Task: estimate the r²SCAN result for the (111) surface plane of face-centered cubic Al (thickness t = 11.7 Å).
Answer: WF 4.2 eV
When the (111) surface of Al (Fm-3m) is measured, the work function is 4.25 eV (single crystal, (111) face, clean surface).

Q: What does AM05 give for the (101) surface plane of Zr<sub>2</sub>Si (I4/mcm, tetragonal) (thickness t = 6.2 Å)?
A: The WF is 2.8 eV.

Task: estimate the DFT-LDA result for the (10-10) surface plane of hcp Zn (thickness t = 13.6 Å).
Answer: WF 4.3 eV
As measured, Zn (hcp, P63/mmc) has a work function of 4.24 eV (polycrystal).

Q: What does r²SCAN give for a (111) thin film of Cu (roughly 8 Å in thickness, outermost Cu sites occupied by Pd) (remark: doubtful)?
A: The WF is 5.0 eV.

Q: What does revPBE give for the (111) surface of fluorite-type CoSi2 (Fm-3m) (12.3 Å film)?
A: The WF is 4.9 eV.
Experiment gives CoSi2 (Fm-3m) a work function of 4.62 eV (polycrystal).

Q: What does rev-vdW-DF2 give for the (001) surface plane of YP (Fm-3m, cubic) (thickness t = 16.8 Å)?
A: The WF is 4.5 eV.

Task: estimate the revPBE+D3(BJ) result for a (010) film of Ga3Sn (about 8 Å thick (on the ordered crystal's own axes), with Pb for the outermost Sn).
Answer: WF 3.9 eV

Q: What does PBE+D3 give for the (110) surface plane of Li<sub>2</sub>AuSn (F-43m, cubic) (thickness t = 6.8 Å)?
A: The WF is 3.8 eV.

Task: estimate the DFT-LDA result for the (100) surface plane of CrGeTe<sub>2</sub> (Pnnm, orthorhombic) (thickness t = 10.2 Å).
Answer: WF 4.6 eV

Q: What does DFT-LDA give for a (001) thin film of Sr<sub>2</sub>VO<sub>4</sub> (approximately 13 Å thick)?
A: The WF is 2.1 eV.

Q: What does GGA-PBEsol give for a (10-10) thin film of PtTe<sub>2</sub> (roughly 14 Å in thickness, outermost Te sites occupied by S)?
A: The WF is 5.5 eV.

Task: estimate the GGA-PBE result for the (100) surface of PtPdGeSi (Pmn21) (3.6 Å film).
Answer: WF 4.8 eV

Task: estimate the GGA-PBE result for the (0001) surface plane of C40 VSi<sub>2</sub> (P6<sub>4</sub>22, hexagonal) (thickness t = 10.6 Å).
Answer: WF 4.1 eV
Experimentally, VSi2 (P6222) has a work function of 3.2 eV (298 K).

Task: estimate the revPBE result for the (100) surface plane of IrNiGe<sub>2</sub> (Pmn2<sub>1</sub>, orthorhombic) (thickness t = 3.6 Å).
Answer: WF 4.5 eV

Q: What does DFT-LDA give for the (0001) surface of Ti2O3 (R-3c) (4.6 Å film)?
A: The WF is 3.6 eV.
When Ti2O3 (R-3c) is measured, the work function is 3.9 eV (single crystal, (10-12) face, UHV cleaved).

Q: What does r²SCAN+SOC give for the (11-20) surface plane of Li<sub>4</sub>Ag<sub>2</sub>InBi (R3m, rhombohedral) (thickness t = 11.6 Å)?
A: The WF is 3.8 eV.

Q: What does GGA-PBE give for the (010) surface plane of B33 ZrNi (thickness t = 10.0 Å)?
A: The WF is 3.6 eV.

Q: What does DFT-LDA give for the (111) surface of purple plague (Al2Au) (Fm-3m) (17.3 Å film)?
A: The WF is 4.6 eV.

Task: estimate the GGA-PBEsol result for an In dopant on a Sn site in a sheet of HfSnMoS<sub>6</sub> (1 in every 4 substituted).
Answer: WF 5.8 eV

Task: estimate the GGA-PBE result for a Bi dopant on a Se site (site 4 of 7) in a sheet of Pt<sub>4</sub>Se<sub>7</sub>Te (1 in every 14 substituted) (remark: doubtful).
Answer: WF 4.9 eV

Task: estimate the GGA-PBEsol result for the (010) surface of Hf2NiCu (Amm2) (6.4 Å film).
Answer: WF 3.6 eV

Task: estimate the GGA-PBE result for a (001) thin film of AuSn<sub>4</sub> (approximately 10 Å thick).
Answer: WF 4.3 eV

Q: What does r²SCAN give for a (100) thin film of Cs<sub>2</sub>NF (thickness: approx. 7 Å, indexing: ordered cell, substitution: Na for outermost Cs) (remark: doubtful: the reference from which the result counts may be unsound)?
A: The WF is 1.3 eV.

Task: estimate the GGA-PBEsol result for the (100) surface plane of MgFeF<sub>4</sub> (Cmmm, orthorhombic) (thickness t = 10.0 Å).
Answer: WF 5.2 eV